DFT results

formula, system, theory, remark, mean bond length of OH bound to 2 cations (at the polarization's negative face) [Å], mean Bader charge of OH bound to 2 cations (at the polarization's negative face) [e], mean bond length of H2O bound to 1 cation (at the polarization's negative face) [Å], mean Bader charge of H2O bound to 1 cation (at the polarization's negative face) [e]
"freestanding (001)-oriented Hf0.5Zr0.5O2 thin film 4 cation layers thick, cut from the ferroelectric orthorhombic Pca2_1 phase", "polar along c, Hf and Zr ordered in alternate layers, positive face with 2 adsorbed H2O minus 1 H⁺, negative face with 2 adsorbed H2O plus 1 H⁺, all per 26 Å²", r2SCAN+rVV10, not checked against measurements, 2.19, -0.69, 2.28, -0.02